Calculated properties

PBE+U gives orthorhombic GdCoSn4 in Pmma a unit cell dimension a of 9.592 Å, a lattice parameter b of 4.108 Å and a lattice constant c of 7.386 Å.
PBE gives trigonal MgSn3Zn2O6 in P3m1 (remark: without LO-TO splitting) a highest phonon wavenumber at q = 0 (without LO–TO splitting) of 574 cm^-1.
PBEsol gives orthorhombic Pd5Al3 in Pbam (+3% (010) biaxial strain) a cell volume per atom of 14.5 Å³/atom.
LDA predicts that tetragonal K2NaScF6 in P4/mmm (ε_biax = +1.6% in the (110) plane, all other strains zero) (remark: doubtful) has a harmonic mean of the directional hole effective masses of 8.890 m_0.
PBEsol gives tetragonal rutile tin(IV) oxide (uniaxial strain ∥ [001]: +3%) a unit cell dimension a of 4.718 Å, a lattice constant c of 3.308 Å, a crystallographic density D_x of 6.797 g/cm^3, an average nearest-neighbor distance of 2.050 Å, a minimum first-shell distance around Sn of 2.050 Å and a longest Sn–X distance (X = first-shell neighbor) of 2.095 Å. Measurements on unstrained SnO2 (P42/mnm) find a = 4.737, c = 3.186 Å (powder, Guinier X-ray diffraction) and a density of 6.95 g/cm³ (298 K).
revTPSS predicts that orthorhombic Ti2WVSi4 in Pmmm has a ΔE_f of -0.44 eV per atom.
PBEsol predicts that rhombohedral AuAgI2 in R3m (remark: without LO-TO splitting) has a highest phonon wavenumber at q = 0 (without LO–TO splitting) of 125 cm^-1.
PBEsol gives Cd2Hg2SeSTe2 in Pmm2 (-1.5% biaxial strain in the (010) plane) an E_strain of 3.325 meV atom⁻¹ and a mean biaxial stress (tension positive) of -1.110 GPa.